{"formula": "hydrogen interstitial near the heterointerface of an amorphous SiO2 film on amorphous InGaZnO4", "case": "amorphous InGaZnO4 layer, 4.0 Å away from interface 2, bonded to 1 oxygen when the charge is +1 and to 1 gallium when it is -1", "xc": "DFT-r2SCAN", "remark": "one site in one model; shallow levels aren't counted; its depth differs with its charge", "stable charge across the gap of amorphous InGaZnO4 [e]": 1}
{"formula": "vacant O site near the boundary between non-crystalline Al2O3 and non-crystalline InGaZnO4", "case": "d_int = 2.0 Å (in a-Al2O3, from interface #1)", "xc": "DFT-HSE06", "remark": "one site in one model; shallow levels aren't counted; a lower structure may be missing", "stable charge across the gap of amorphous InGaZnO4 [e]": 2}